* LaAuSn (space group P-62m), no spin: r²SCAN cell volume per atom 25.9 Å^3/atom